Calculated properties

Task: estimate the CCSD(T)//ωB97X-D3(BJ) result for the gas-phase dissociative electron attachment e⁻ + BMe2(OPh) → BMe(OPh)⁻ + CH3 (remark: not checked against measurements).
Answer: thermochemical threshold energy at 0 K 3.93 eV

Task: estimate the transition-state theory with Eckart tunneling on PW6B95-D3(BJ)//ωB97X-D3(BJ) result for the gas-phase formation of SiHCl₂CH₃ and CH₄ from SiHCl(CH₃)₂ and HCl by protonolysis (remark: the same calculation in ωB97M-V missed its lab check on rates).
Answer: log10 of the rate constant in cm³ molecule⁻¹ s⁻¹ (100 °C, high-pressure limit) -34.4, log10 of the rate constant in cm³ molecule⁻¹ s⁻¹ (200 °C, high-pressure limit) -29.9, log10 of the rate constant in cm³ molecule⁻¹ s⁻¹ (300 °C, high-pressure limit) -27.0 and log10 of the rate constant in cm³ molecule⁻¹ s⁻¹ (400 °C, high-pressure limit) -24.9

Task: estimate the rev-vdW-DF2//r2SCAN+rVV10 result for the reaction N-H* + Sn(tBu)(NMe2)3 → N-Sn(tBu)(NMe2)2* + HNMe2 (first ligand exchange) on β-Si3N4(0001) with 6.0 NH2 and 6.0 NH per nm² (1.50 nm² cell) (remark: not checked against measurements; includes a rearrangement after desorption).
Answer: desorption energy of the gaseous product -0.73 eV

Q: What does HSE06 ΔSCF on r2SCAN+rVV10 geometries give for a surface Ti atom (bonded to 5 O, and to F of the adsorbate; 0.9 Å below the adsorbate-free surface's top heavy atom; one of 2 alike) beside reacted hexafluorobutadiene (rearranged) on bare anatase TiO2(101) (coverage 0.86 per nm²) (remark: its lab check passed, but had no case like this; its calibration, in a metal, may not carry over; other products may be lower; less sure for a transition metal in a compound)?
A: The core-level Ti 2p3/2 binding energy (from the vacuum level of the adsorbate-free surface, calibrated to one measured line) is 463.52 eV.

Task: estimate the ωB97M-V/SMD//B3LYP-D4 result for H₂SO₅-induced Ge–Ge bond oxidation in a Ge(GeH₃)₃-GeH₃ cluster modeling elemental Ge under aqueous conditions (3 additional explicit water molecules, 1 M preassociated etchant, single-step oxidation) (remark: this method missed its lab check; the change with temperature is unreliable; probably too high, as this functional overestimates saddles with a long O-O bond; ωB97M-V's barriers for Ge and SiGe are far above those from measured etch rates).
Answer: Gibbs energy barrier at 80 °C (largest rise from the reactants or any minimum reached first) 152.3 kJ/mol, log10 of the Eyring rate per bond in s⁻¹ (80 °C, 1 mol/L of preassociated etchant) -9.7, Gibbs energy barrier at 130 °C (largest rise from the reactants or any minimum reached first) 161.0 kJ/mol and log10 of the Eyring rate per bond in s⁻¹ (130 °C, 1 mol/L of preassociated etchant) -7.9

Task: estimate the hybrid DFT (HSE06) result for the Zn_Ga-Cd_Ga complex in hexagonal gallium(III) nitride (charge 0, spin 1, about C1 symmetry, nucleus: Zn with 4 N at 2.00 to 2.02 Å, part of the defect, 2.02 Å from the atom with the most spin) (remark: the isotropic part lacks core polarization).
Answer: isotropic ⁶⁷Zn hyperfine coupling a -20.0 MHz and axial ⁶⁷Zn hyperfine coupling b (A∥ = a + 2b) -2.52 MHz

Task: estimate the HSE06 on r2SCAN+rVV10 geometries result for t-HfO₂ (P42/nmc) with 12.5% La on cation sites and compensating O vacancies on 3.12% of O sites, the dopants filling successive adjacent cation planes perpendicular to the a axis of the polar phase (supercell of Hf₂₈La₄O₆₂, σij = 0 for all components) (remark: not checked against measurements; the tetragonal cell is distorted, and is tetragonal only on average).
Answer: calculated band gap (counting any defect levels) 5.8 eV

Task: estimate the r2SCAN+rVV10//rev-vdW-DF2 result for the reaction Ru(PhEt)(chd)(g) + 1/2 O2(g) → Ru(s) + PhEt(g) + C6H6(g) + H2O(g) (PhEt: ethylbenzene, chd: 1,3-cyclohexadiene) (remark: this method missed its lab check, putting depositions too far uphill).
Answer: electronic reaction energy -3.31 eV, reaction free energy with each gas at 1 bar (200 °C) -4.55 eV, reaction free energy with each gas at 1 bar (300 °C) -4.80 eV and reaction free energy with each gas at 1 bar (400 °C) -5.05 eV

Q: What does hybrid DFT (HSE06) give for N on Si's site with added H near the interface of HfO2 on Si(001) (8.2 Å into the Si from interface 2, the lower (001) face of Si against HfO2) (remark: one site in one model; one charge is only metastable; the passivant doesn't stay bonded at the defect; this method missed its lab check)?
A: The transition level above valence band of Si (+1/0) is -0.26 eV.

Q: What does HSE06 on r2SCAN geometries give for an O atom (bonded to 2 In and 1 Ga; 3.82 Å from the defect) at interstitial H (charge -1; as a hydroxyl; nearest metals Ga at 2.4 Å, In at 2.7 Å, In at 2.8 Å, Ga at 3.0 Å and Ga at 3.1 Å) in In-Ga-O in the amorphous phase (In:Ga at. ratio 1:1) (remark: such values missed their lab check; a learned potential made the glass; it may ionize in a larger cell; metals trap two of the electrons, and in HSE06 such forms are almost never as stable as charge +1)?
A: The quadrupole coupling C_Q of ¹⁷O is 5.05 MHz.

Task: estimate the binary-encounter-Bethe (BEB) theory on G0W0 levels//ωB97X-D3(BJ) result for gaseous ZnH(tBu) (name: (tert-butyl)hydridozinc) (remark: not checked against measurements).
Answer: electron-impact ionization rate coefficient (Maxwellian electrons, kT = 2 eV) 4.2e-16 m³/s, electron-impact ionization rate coefficient (Maxwellian electrons, kT = 3 eV) 3.2e-15 m³/s, electron-impact ionization rate coefficient (Maxwellian electrons, kT = 5 eV) 2.1e-14 m³/s and electron-impact ionization rate coefficient (Maxwellian electrons, kT = 10 eV) 1.1e-13 m³/s

Task: estimate the r2SCAN+rVV10 result for the etch step (*Ge)(*GeH)2Ge(OH) + H2O(g) + NH3(g) → (*GeH)2Ge(OH)2 + *GeH + NH3(g) (H2O breaking the Ge-Ge back bond, with NH3 as the proton's relay) on slab of Ge(110) whose top-layer atoms are each capped with one H (lateral cell size: 1.36 nm²) (remark: the saddle covers only a later part of the step).
Answer: zero-point correction to the activation barrier (from the adsorbed state) -0.14 eV and zero-point correction to the transition-state energy (relative to the separated reactants) 0.04 eV

Task: estimate the DFT (r2SCAN) result for the Si_Al-C_Al complex in corundum (aluminium oxide) (charge -1, C1 symmetry, local vibrational mode: the highest of 5).
Answer: share of the mode's kinetic energy (on the defect's C) 0.68, share of the mode's kinetic energy (on an O 1.42 Å from the defect's C) 0.13, share of the mode's kinetic energy (on the defect's Si) 0.10, share of the mode's kinetic energy (on an O 1.45 Å from the defect's C) 0.07 and angle of the motion from the c axis (for the defect's C) 34 degrees

Task: estimate the RPBE//rev-vdW-DF2 result for the reaction Mo(PhEt)2* → Mo(cyclo[C(CHCH3)CHCHCHCHCH])(PhEt)* + H* on Mo(321) precovered with 9.0 NH per nm² (1.67 nm² cell, PhEt: ethylbenzene) (remark: the layer rearranges into a higher form than its reference, and a lower one may exist; the search may have missed a lower arrangement of the layer; it binds differently on the clean surface).
Answer: energy of the transition state less that on the clean surface, both relative to the gas 6.62 eV

Task: estimate the ωB97M-V//ωB97X-D3(BJ) result for gaseous P(NHMe)3 (name: tris(methylamino)phosphine) (remark: not checked against measurements).
Answer: vertical ionization energy 7.92 eV and adiabatic ionization energy 7.12 eV

Task: estimate the HSE06-D3(BJ)//r2SCAN+rVV10 result for the reaction La* + Cl* + NH3(g) → La(NH2)* + HCl(g) at a top La atom (originally bonded to 8 Cl) on (10-10) LaCl₃ (in-plane supercell area: 1.96 nm2) (remark: not checked against measurements).
Answer: reaction energy of the ligand's uptake 1.27 eV

Task: estimate the DD-PBE0 on HSE06 geometries result for Sr on Hf's site next to W on Hf's site in monoclinic HfO2 [P21/c] (charge -1, spin 1/2, about C1 symmetry, nucleus: W with 7 O at 1.88 to 2.23 Å, part of the defect and with the most spin) (remark: transition-metal guests' couplings missed their lab check; much of the isotropic part may be the PAW potential's error; the PAW potential made test molecules' isotropic parts too large; the orbital term is left out, and may be large; the isotropic part lacks core polarization).
Answer: isotropic ¹⁸³W hyperfine coupling a -197 MHz

Task: estimate the r2SCAN + one-dimensional multiphonon theory with HSE06 coupling result for Sb_Hf in ordered Hf₀.₅Zr₀.₅O₂ [Pc, No. 7] (μ_tot(q = -2) = 1 μB, μ_tot(q = -3) = 0 μB, q = -3 in a metastable atomic configuration) (remark: one charge is never the lowest (negative U); the same atoms are lower as another defect; from an extrapolated curve; such values missed their lab check badly, and real capture can be far faster).
Answer: direct multiphonon capture cross-section at 300 K (electron capture at charge -2) 5.4e-22 cm²

Q: What does rev-vdW-DF2 give for Rh(CH2CHCHCH2)Cp adsorbed on Rh(111) precovered with 10.2 O per nm² (periodic surface cell of 1.57 square nanometres)?
A: The shortest bond from adsorbate Rh to surface Rh is 2.77 Å, the shortest bond from adsorbate C to surface Rh is 2.16 Å, the longest Rh-C bond length within the adsorbate is 2.48 Å, the longest C-C bond length within the adsorbate is 1.48 Å, the Rh-H bond length within the adsorbate is 1.83 Å and the C-H bond length within the adsorbate is 1.15 Å.

Task: estimate the RPBE//r2SCAN+rVV10 result for the reaction PH3(g) + Cl* → PH2* + HCl(g) (exchange with a surface group; the molecule's H atom bonds to the surface group's Cl atom, and the rest of the molecule stays on the surface) at a surface Al atom on otherwise bare AlSb(110) (H bonded to a neighbouring Sb, A = 1.61 nm² per cell) (remark: not checked against measurements).
Answer: adsorption energy before reaction (negative if bound) -0.56 eV and reaction energy (from the separated reactants to the separated products) 1.09 eV

Q: What does r2SCAN on r2SCAN+rVV10 geometries give for the reaction Si-C + CH3OH → Si-OCH3 + H-C of one molecule with one Si-C bond in a-SiOC (9 at.% C, H-free, Si₄₂C₁₀O₆₄ supercell) (at one 2.05 Å Si–C bond selected for a low transition-state energy, attacked Si coordinated by 2 O and 2 C, leaving C by 4 Si at 100°, 101° and 113° to that bond) (remark: not checked against measurements; the glass is a bond-switching model)?
A: The energy of the molecule beside the bond before it reacts (relative to the free gas and the empty glass) is -0.21 eV.

Task: estimate the r2SCAN+rVV10//rev-vdW-DF2 result for the loss of one O atom from adsorbed HCHO to the Ir(111) surface, leaving CH₂* and O*, at a chlorine precoverage of 7.8 atoms per nm² (periodic surface cell of 1.03 square nanometres) (remark: the same calculation in rev-vdW-DF2 missed its lab check on clean surfaces' barriers; the barrier may be too high, as the path starts above the reactants' lowest state; the search may have missed a lower arrangement of the layer; a lower path, on which other bonds change too, may exist).
Answer: energy of the transition state relative to the gas-phase reactant 1.82 eV and energy of the transition state less that on the clean surface, both relative to the gas 2.12 eV

Task: estimate the DD-PBE0 result for substitutional Cl on the O site in amorphous In-Zn-O (In:Zn = 5:1) (in place of an O atom that had three In neighbors at 2.04, 2.07 and 2.11 Å, Fermi level at the bottom of the conduction band, with 1/2 Cl₂ and 1/2 O₂ as references) (remark: a learned potential made the glass; not checked against measurements; one site in one model; it settled at another place or with other bonds).
Answer: formation energy (charge +1) 0.53 eV

Task: estimate the one-shot HSE06 on r2SCAN+rVV10 orbitals and geometries result for a free-standing (111) film of 6 cation layers cut from polar orthorhombic (Pca21) ZrO2 (polar axis c, 1×2 cell, with 2 × (OH⁻ added on the positive face and H⁺ added on the negative face), doped with 1 Si for Zr per 92 Å² cell, dopants in the middle layers) (remark: not checked against measurements).
Answer: solution energy (taking up α-cristobalite and giving off monoclinic ZrO2) 2.384 eV per Si

Task: estimate the HSE06-D3(BJ)//r2SCAN+rVV10 with a CCSD(T) cluster correction result for the etch step (*O)2SiF2 + HF(g) → (*O)SiF3 + *OH (HF breaking the Si-O back bond, with a neighbouring group of the surface as the proton's relay; once the site has reacted with 1 HF) on α-quartz SiO₂(10-10) at 7.6 vicinal silanol groups/nm² (lateral cell size: 1.31 nm²) (remark: not checked against measurements).
Answer: adsorption energy before reaction (negative if bound) -0.69 eV and reaction energy (from the separated reactants to the product) -0.37 eV

Q: What does ωB97M-V/SMD//B3LYP-D4 give for the aqueous oxidation of the Ga-P bond of Ga(OH)2(H2O)-PH2 (a cluster model of GaP) by Cl2 (3 further explicit waters, etchant at 1 mol/L, multistep oxidation) (remark: this method missed its lab check; includes the metal's uptake of water; the metal may hold too few waters)?
A: The Gibbs energy of the intermediate relative to the separated reactants (with the bond whole and no new group other than water on the metal after the oxidant has split, 25 °C) is -227.8 kJ/mol.

Q: What does hybrid DFT (HSE06) give for an OH-decorated N vacancy near the interface of Si₃N₄ on an Si(001) substrate (at a depth of 0.1 Å in the Si from interface 1) (remark: one site in one model; the passivant doesn't stay bonded at the defect)?
A: The net spin moment (charge state +2) is 0.00 μB.

Task: estimate the DFT (r2SCAN) result for an O atom (bonded to 1 In and 3 Zn; 2.36 Å from the defect) at interstitial H (charge -1; as H on metal; nearest metals Zn at 1.6 Å, Zn at 1.9 Å, In at 2.2 Å, Zn at 3.0 Å and Zn at 3.1 Å) in In-Zn-O in the amorphous phase (In:Zn at. ratio 1:3) (remark: not checked against measurements; a learned potential made the glass; usually not the lowest form at this charge; without the cell's charged background, about 0.2 eV higher per unit of positive charge; with the core hole its sign may differ).
Answer: initial-state O 1s binding-energy shift (relative to its element's mean in the defect-free film) -0.27 eV and initial-state O 1s binding-energy shift (relative to the same atom without the defect) -0.19 eV

Task: estimate the HSE06-D3(BJ)//r2SCAN+rVV10 result for the reaction AsH2* + H* → AsH* + H2(g) (elimination from an adsorbed fragment; the group's H leaves with the other site's H) at two bonded surface atoms (Ga-AsH2 and Sb-H) on otherwise bare GaSb(110) (1.58 nm² simulation cell) (remark: not checked against measurements; the path's product lies well above the lowest).
Answer: reverse barrier (from the adsorbed products) 1.03 eV

Q: What does ωB97X-D3(BJ) give for the transition state of the gas-phase oxidative addition Ir(Me-amd)(CO) + H2O → IrH(Me-amd)(OH)(CO) (singlet path; Me-amd: N,N'-dimethylacetamidinate)?
A: The O-H distance (breaking bond) is 1.39 Å, the O-H Mayer bond order (breaking bond) is 0.33, the Ir-O distance (forming bond) is 2.09 Å, the Ir-O Mayer bond order (forming bond) is 0.61, the Ir-H distance (forming bond) is 1.61 Å and the Ir-H Mayer bond order (forming bond) is 0.73.

Task: estimate the HSE06 on r2SCAN geometries result for an H atom (of a hydroxyl; nearest O at 1.028 and 1.46 Å; its O has Ga at 1.87 Å (which has 4 O), In at 2.18 Å (6 O)) at interstitial H (charge +1; as a hydroxyl; nearest metals Ga at 2.3 Å, Zn at 2.5 Å, Ga at 2.7 Å, In at 2.7 Å and Ga at 3.0 Å) in In-Ga-Zn oxide (amorphous, 3:2:1 metal atomic ratio) (remark: such values missed their lab check, which had only other elements; a learned potential made the glass).
Answer: quadrupole coupling C_Q of ²H 0.136 MHz and field-gradient asymmetry η 0.15

Task: estimate the transition-state theory with Eckart tunneling on ωB97M-V//ωB97X-D3(BJ) result for the gas-phase insertion Si(CH3)3(N(CH3)2) + GeH2 → CH3GeH2Si(CH3)2N(CH3)CH3 (remark: this method missed its lab check on rates; may be far slower at low pressure).
Answer: log10 of the reaction probability per collision (100 °C, high-pressure limit) -14.3, log10 of the reaction probability per collision (200 °C, high-pressure limit) -12.6, log10 of the reaction probability per collision (300 °C, high-pressure limit) -11.4 and log10 of the reaction probability per collision (400 °C, high-pressure limit) -10.6